First-principles data

When the reaction Ge-S + HCl → Ge-Cl + H-S of one molecule with one Ge-S bond in GeS2 glass (attack at the Ge of one GeS4 unit, 2.27 Å bond taken as typical, leaving S shared by 2 Ge with a bridging angle of 82°) is calculated with r²SCAN+rVV10 (remark: a learned potential made the glass), the zero-point correction to the energy of the molecule beside the bond before it reacts (relative to the free gas and the empty glass) is 0.04 eV and the zero-point correction to the reaction energy (from the free gas and the empty glass) is 0.07 eV.
When the reaction Ca-O + NH3 → Ca-NH2 + H-O of one molecule with one Ca-O bond in CaMgSi2O6 glass (typical site, 2.36 Å Ca–O bond between the attacked Ca (bonded to 6 O) and the leaving O (bonded to 1 Si, 1 Mg and 1 Ca, at 104° and 129° to the bond)) is calculated with r²SCAN+rVV10 (remark: a learned potential made the glass; other bonds change too), the zero-point correction to the energy of the molecule beside the bond before it reacts (relative to the free gas and the empty glass) is 0.15 eV.
We ran r²SCAN+rVV10 on the reaction Si-CH3 + H2S → Si-SH + CH4 of one molecule with one Si-CH3 bond in porous OSG (SiCOH) with CH3/Si = 2/3 (Si27C18O45H54 cell) (one site picked for a low-lying TS, d(Si–C) = 1.84 Å, attacked Si bound to 3 O + 1 C, leaving C to 3 H + 1 Si, ∠Si–C–X = 111°, 111°, 112°) (remark: the glass is a bond-switching model) and found that its zero-point correction to the energy of the molecule beside the bond before it reacts (relative to the free gas and the empty glass) is 0.05 eV, its zero-point correction to the transition-state energy (relative to the free gas and the empty glass) is 0.01 eV and its zero-point correction to the reaction energy (from the free gas and the empty glass, with the by-product removed to the gas) is 0.07 eV.
We ran r²SCAN+rVV10 on the reaction Ge-Se + HCl → Ge-Cl + H-Se of one molecule with one Ge-Se bond in GeSe glass (attack at the Ge of one GeSe4 unit, 2.4 Å bond taken as typical, leaving Se shared by 2 Ge with a bridging angle of 98°) (remark: a learned potential made the glass) and found that its zero-point correction to the energy of the molecule beside the bond before it reacts (relative to the free gas and the empty glass) is 0.04 eV and its zero-point correction to the reaction energy (from the free gas and the empty glass) is 0.05 eV.